compound; symmetry; theory; mean electron effective mass [electron masses]
LaTiO2N; No. 46; r2SCAN meta-GGA; 0.96
K2BeZnP2; No. 59; r2SCAN meta-GGA; 0.54
NiAs-type MnSe; No. 194; r2SCAN+rVV10; 0.84
BeSi2CN2; No. 8; r2SCAN meta-GGA; 0.36
YTeBr; No. 11; r2SCAN+D4; 0.68
Sr3PbSe4; I4/mmm; r2SCAN+rVV10; 0.24
Rb2Al2Sb2O7; P-3m1; r2SCAN meta-GGA; 0.76
Cd3SnSe5; P1; r2SCAN+rVV10; 0.14
HgCdAsBr; Pmma; r2SCAN+D4; 0.19
Ca2SnO4; No. 55; r2SCAN meta-GGA; 0.40
KTlSe; No. 62; r2SCAN meta-GGA; 0.63
cubic double perovskite Sr2AlTaO6; -; r2SCAN+rVV10; 0.98
NaTlCr2O8; I-4; r2SCAN meta-GGA; 0.86
CaZn2As2; No. 164; r2SCAN meta-GGA; 0.19
LiBiS2; No. 129; r2SCAN+rVV10; 0.19
SrCrTe2; No. 63; r2SCAN+rVV10; 0.61